Task: estimate the rev-vdW-DF2 result for the reaction HCOOH* → COOH* + H* on Ru(0001) (remark: this method missed its lab check).
Answer: E_a from the adsorbed reactant 0.22 eV and E_TS relative to the gas-phase reactant -0.62 eV